Simulation summary

With HSE06 on r²SCAN geometries, we obtain for an O atom (bonded to 3 In and 1 Ga at 1.92 to 2.28 Å) in amorphous InGaO_x (In/Ga = 1/1) (no defects, quench #1) (remark: such values missed their lab check; a learned potential made the glass) a C_Q (e²qQ/h) of ¹⁷O of 4.16 MHz.